{"compound": "ferroelectric orthorhombic (Pca2_1) Hf0.5Zr0.5O2 with 1.56% uncompensated oxygen vacancies (per O site)", "system": "+2% biaxial strain relative to the polar phase's (111) plane, lowest-energy orientation for this phase, one Hf16Zr16O63 SQS cell", "method": "LDA", "remark": "not checked against measurements", "energy relative to the polar orthorhombic Pca2_1 film [meV per formula unit]": 0.0}
{"compound": "amorphous In-Ga-Zn oxide (In:Ga:Zn = 3:1:1)", "system": "Ga atom (neighbours O at 1.80, 1.84, 1.87 and 1.92 Å; nearest metal Zn at 2.91 Å; 5.99 Å from the defect) at an O vacancy holding one H (charge 0; as H on metal; the missing O was bonded to 2 In and 2 Zn; nearest metals Zn at 1.8 Å, In at 2.1 Å, Zn at 2.5 Å, In at 2.5 Å and Zn at 3.7 Å)", "method": "r²SCAN", "remark": "not checked against measurements; a learned potential made the glass; it may ionize in a larger cell; this method's Ga and In couplings were 30 to 70% too small in two measured radicals; the isotropic part lacks core polarization; this form is never the stable one in HSE06", "⁶⁹Ga isotropic hyperfine coupling constant [MHz]": 151, "smallest-magnitude ⁶⁹Ga A-tensor principal value [MHz]": 146, "⁶⁹Ga hyperfine principal value (intermediate in magnitude) [MHz]": 147, "principal value of A(⁶⁹Ga) with the largest magnitude [MHz]": 158}
{"compound": "3C-silicon carbide", "space_group": "F-43m, No. 216", "system": "Mn_i, defect charge +1, concentration 1e20 cm⁻³, carrier-phonon scattering not included", "method": "HSE06 (partly with r2SCAN force constants) + T-matrix and Boltzmann transport", "remark": "the same calculation in r2SCAN missed its lab check on dopants that give free carriers; the defect's scattering is probably a little low; may not be converged in the phonon mesh", "LTC at 300 K with the defect modelled as massless and altering only the interatomic force constants [W/m-K]": 361}
{"compound": "disilicon dinitride oxide (Si2N2O)", "space_group": "Cmc2_1, No. 36", "system": "(B_Si–O_N) defect complex, charge -1, spin 1/2, about C1 symmetry, nucleus: Si with 1 O at 1.64 Å, 3 N at 1.71 to 1.78 Å and 1 B at 2.27 Å, 2.27 Å from the atom with the most spin", "method": "r2SCAN on HSE06 geometries", "remark": "this charge is never the stable one; the isotropic part lacks core polarization", "isotropic HFCC of ²⁹Si [MHz]": -9.95, "anisotropic ²⁹Si hyperfine constant b (A∥ = a + 2b) [MHz]": -11.8}
{"compound": "vanadium (V)", "space_group": "Im-3m, No. 229", "system": "F_i diffusion, HF/H2 atmosphere at 1 bar per gas, treated as a dilute solid solution with no compound precipitation", "method": "RPBE + harmonic transition-state theory on rescaled r2SCAN geometries and vibrations", "remark": "not checked against measurements; run without spin, though r2SCAN would give the crystal moments", "log10 P (permeability in atoms/m/s, T = 100 °C)": -4.1, "log10 P (permeability in atoms/m/s, T = 400 °C)": 5.6, "log10 P (permeability in atoms/m/s, T = 800 °C)": 10.1}
{"compound": "gas-phase ion-pair formation e⁻ + IrCp(vtms)(CO) → IrCp(vtms)⁻ (rearranged) + CO⁺ + e⁻", "system": "vtms: vinyltrimethylsilane", "method": "PBE0-D3(BJ)//ωB97X-D3(BJ)", "remark": "not checked against measurements", "thermodynamic threshold energy at 0 K [eV]": 15.53}
{"compound": "splitting of SiH2I2* into SiH2I* and I* on Si-terminated RhSi(011) in the MnP structure type, indexed with b < a < c, precovered by 12.6 Si per square nanometre", "system": "in-plane cell area 1.58 nm²", "method": "r2SCAN+rVV10//rev-vdW-DF2", "remark": "not checked against measurements; the search may have missed a lower arrangement of the layer", "reaction energy with each species adsorbed separately [eV]": -1.16}
{"compound": "magnesium oxide (MgO)", "system": "(B_Mg–V_O) defect complex, charge +2, spin 1/2, about Cs symmetry, nucleus: O with 6 Mg at 2.06 to 2.17 Å, 3.67 Å from the atom with the most spin, mean of 2 alike", "method": "DD-PBE0 on HSE06 geometries", "¹⁷O A_iso [MHz]": -16.7, "anisotropic ¹⁷O hyperfine coupling constant b (A∥ = a + 2b) [MHz]": -2.86, "¹⁷O NQCC [MHz]": -0.64, "local spin population from Voronoi analysis [electrons]": 0.019}
{"compound": "amorphous ternary oxide containing indium and zinc in a mole ratio of 1 to 5", "system": "O atom (bonded to 4 Zn; 3.63 Å from the defect) at interstitial H (charge +1; as a hydroxyl; nearest metals Zn at 2.3 Å, Zn at 2.4 Å, Zn at 2.5 Å, Zn at 2.6 Å and Zn at 3.1 Å)", "method": "r²SCAN", "remark": "such values missed their lab check; a learned potential made the glass", "¹⁷O QCC (C_Q) [MHz]": -2.08, "η (EFG)": 0.41}
{"compound": "amorphous In-Ga oxide (In:Ga = 1:2)", "system": "In atom (neighbours O at 2.11, 2.19, 2.19, 2.24, 2.24, 2.38 and 2.51 Å; nearest metal Ga at 3.19 Å; 3.24 Å from the defect) at interstitial H (charge +1; as a hydroxyl; nearest metals Ga at 2.3 Å, Ga at 2.4 Å, In at 2.5 Å, Ga at 3.0 Å and In at 3.0 Å)", "method": "LAK on r2SCAN geometries", "remark": "such values missed their lab check, which had only other elements; a learned potential made the glass", "¹¹⁵In quadrupole coupling C_Q (eQV_zz/h) [MHz]": 264, "η (EFG)": 0.44}
{"compound": "substitutional Mg at a top-layer Al site of the Al-terminated NiAl(100) surface", "method": "rev-vdW-DF2", "height of Mg relative to the top atomic plane of the clean surface [angstrom]": 0.33, "Mg displacement from the ideal lattice site [angstrom]": 0.33, "nearest Mg–Ni separation [angstrom]": 2.62, "nearest Mg–Al separation [angstrom]": 2.96, "QTAIM charge of Mg [e]": 1.39, "maximum host-atom displacement [angstrom]": 0.07}
{"compound": "bare Al(111) substrate", "system": "ordered monolayer of the alcohol C8H18O (R-OH → RO* + ½ H2, R = octyl), coverage 4.15 molecules nm⁻², 2 per surface cell", "method": "r2SCAN+rVV10 on rev-vdW-DF2 geometries", "remark": "not checked against measurements; a thicker slab binds a little more weakly", "SAM formation energy per molecule vs the unfunctionalized surface and gas-phase precursor (negative if exothermic) [eV]": -1.65}
{"compound": "clean Si0.25Ge0.75(001)-2×1 slab", "system": "band of the antisymmetric P-H stretch of PH2 bonded to Si (one mode per cell) at the reacting site after the step PH3(g) → PH2* + H* (at the two atoms of one dimer (bare Si and bare Si)), in-plane cell area of 2.5 nm²", "method": "GGA-PBEsol", "remark": "not checked against measurements; the product may have lower forms", "out-of-plane IR intensity per cell [km/mol]": 1.0}
{"compound": "amorphous Ga2O3", "system": "O atom (bonded to 3 Ga; 3.83 Å from the defect) at an O vacancy holding one H (charge +1; as H on metal; the missing O was bonded to 3 Ga; nearest metals Ga at 2.0 Å, Ga at 2.0 Å, Ga at 2.2 Å, Ga at 3.1 Å and Ga at 3.3 Å)", "method": "r²SCAN", "remark": "not checked against measurements; a learned potential made the glass; without the cell's charged background, about 0.2 eV higher per unit of positive charge; with the core hole its sign may differ", "initial-state oxygen 1s core-electron binding energy minus its mean value in the film without defects [eV]": 0.51, "initial-state chemical shift of the O 1s XPS binding energy from the same atom's defect-free value [eV]": 0.33}
{"compound": "Cl substituting for Al at the coincidence interface of IrAl(110) with O-terminated α-quartz SiO2(0001)", "system": "one solute atom per 1.27 nm², matched at 10:6 surface cells, rotated by 0°, SiO2 strained by 1.4% and -0.6%", "method": "RPBE", "remark": "not checked against measurements; an idealized interface, with no sites tried inside the SiO2; the partner has distorted; the solute relaxes over 1 Å off that site", "segregation energy at the most stable site, relative to a substitutional site in bulk IrAl (negative = favorable segregation) [eV]": -3.20}
{"compound": "Br-doped CdTe (F-43m, 2.3×10²⁰ cm⁻³, 1.56% of Te sites substituted)", "system": "periodic impurity array (q = 0), undoped r2SCAN+rVV10 latt. params., w/o SOC", "method": "LAK on r2SCAN geometries", "remark": "not checked against measurements", "ratio of free-electron concentration to dopant concentration": 1}
{"compound": "an O vacancy near the interface of amorphous La2O3 on amorphous SiO2", "system": "6.1 Å into the amorphous La2O3 from interface 1, at a site bonded to 4 La", "method": "HSE06", "remark": "one site in one model; shallow levels aren't counted; a nearby site is lower; a lower state of another sort isn't counted; includes a wider rearrangement of the stack; a lower structure may be missing", "stable charge state q at EF = EV (amorphous La2O3) [e]": 2, "stable charge state with the Fermi level at the conduction band minimum of a-La2O3 [e]": -1}
{"compound": "Al2O3(0001) (α phase, clean surface)", "system": "F atom (bonded to C; F-C 1.38 Å; one of 2 alike) of intact adsorbed hexafluorobutadiene, adsorbate coverage of 0.73 per nm²", "method": "PBEsol ΔSCF on r2SCAN+rVV10 geometries", "remark": "not checked against measurements", "core-level F 1s binding-energy shift relative to F bonded to C in gaseous C4F6, F-C 1.31 Å [eV]": -3.62}
{"compound": "adsorbate-free Ti(0001)", "system": "surface Ti atom (bonded to H and 10 Ti; 0.2 Å below the adsorbate-free surface's top heavy atom) beside reacted acetylacetone (enol) (split into C5H7O (on Ti), O (on Ti) and H (on Ti)), adsorbate coverage of 0.84 per nm²", "method": "PBEsol ΔSCF on r2SCAN+rVV10 geometries", "remark": "its lab check passed, but had no case like this; other products may be lower", "binding energy of the Ti 2p3/2 photoemission line (zero at the Fermi level, calibrated using one measured line) [eV]": 453.54, "ΔBE(Ti 2p3/2) vs. the substrate peak [eV]": -0.20}
{"compound": "a-SiO2 between two Ru(0001) contacts (1.1 extra O/nm²)", "system": "Ru atom (bonded to 1 O at 1.93 Å and 9 Ru at 2.55 to 2.77 Å; bonded to the added O; 4.1 Å into the electrode from the electrode's other outer plane) at interstitial O (3.5 Å into the electrode from the electrode's outer plane) in a stack", "method": "LAK ΔSCF on r2SCAN geometries", "remark": "atoms' shifts narrowly missed their lab check; one small model of the interface", "defect-induced shift in the Ru 3d binding energy of the same atom [eV]": 0.23}
{"compound": "amorphous phase of In-Ga-Zn-O with 4:2:3 cation stoichiometry", "system": "O atom (bonded to 1 In and 2 Zn; to 2 In and 2 Zn without the defect; 2.51 Å from the defect) at an O vacancy with one H 2.7 Å away (charge -1; as H on metal; the missing O was bonded to 1 In, 1 Ga and 1 Zn; the metals nearest to the vacant site are Zn at 1.8 Å, In at 1.8 Å, In at 2.8 Å, In at 2.9 Å and Ga at 3.1 Å)", "method": "r²SCAN", "remark": "such values missed their lab check; a learned potential made the glass; metals trap two of the electrons, and in HSE06 such forms are almost never as stable as charge +1", "¹⁷O QCC (C_Q) [MHz]": -3.26, "η (EFG)": 0.82}
{"compound": "aluminum nitride (AlN)", "system": "(Y_Al–V_N) defect complex, charge +2, spin 1/2, about Cs symmetry, nucleus: N with 4 Al at 1.85 to 1.94 Å, 1.85 Å from the atom with the most spin, mean of 2 alike", "method": "r2SCAN on HSE06 geometries", "¹⁴N NQCC [MHz]": 0.72, "local spin population from Voronoi analysis [electrons]": 0.018}
{"compound": "amorphous ternary oxide containing indium and gallium in a mole ratio of 1 to 5", "system": "Ga atom (bonded to 4 O; 3.05 Å from the defect) at interstitial H (charge -1; as H on metal; nearest metals Ga at 1.6 Å, Ga at 1.9 Å, Ga at 2.6 Å, Ga at 2.9 Å and Ga at 3.0 Å)", "method": "r²SCAN", "remark": "such values missed their lab check; a learned potential made the glass; usually not the lowest form at this charge", "nuclear quadrupole coupling constant C_Q of ⁷¹Ga [MHz]": 17.2, "η (EFG)": 0.69}
{"compound": "adsorbate-free GaSb(110)", "system": "etch step (*Sb)2(*SbH)GaCl → the surface without it + GaCl(g) (GaCl leaving; once the site has reacted with 1 HCl), surface area of 1.58 nm² per cell", "method": "r2SCAN+rVV10", "remark": "not checked against measurements; it's only for a move to another site", "reaction energy with the adsorbed products as the final state [eV]": 1.07}